{"formula": "Cs₄Ni₂Te₅S", "sg": "C2", "xc": "r²SCAN+rVV10", "magnetic moment [Bohr magnetons per atom]": 0.00}
{"formula": "Sr2CO4", "sg": "Pnma", "xc": "DFT (r2SCAN)", "magnetic moment [Bohr magnetons per atom]": 0.00}
{"formula": "NaLaMgTeO₆", "sg": "Pc", "xc": "DFT (r2SCAN)", "mass per unit volume [g/cm^3]": 5.66, "energy relative to competing phases [meV atom⁻¹]": 9, "cohesive energy Ec [eV/atom]": 5.01}
{"formula": "KBaScMoO₆", "sg": "P4₂/mmc", "xc": "TASK", "calculated offset of the lowest direct gap above the band gap from the TASK meta-GGA [eV]": 0.00}
{"formula": "Ta₂Nb₃V₂B₄C₄", "sg": "Immm", "xc": "DFT (r2SCAN)", "mean atomic volume [Å3/atom]": 10.2}
{"formula": "Cd₃As₂O₆", "sg": "C2/m", "xc": "r²SCANh", "mean atomic volume [Å3/atom]": 17.7}
{"formula": "Y3PdCu", "sg": "R3", "xc": "revTPSS", "mass per unit volume [g/cm^3]": 6.11, "density of states at the Fermi level [per eV per atom]": 1.31}
{"formula": "TaCoSi", "sg": "F-43m", "xc": "DFT (r2SCAN)", "mass per unit volume [g/cm^3]": 10.18, "energy relative to competing phases [meV atom⁻¹]": 63, "cohesive energy Ec [eV/atom]": 6.40}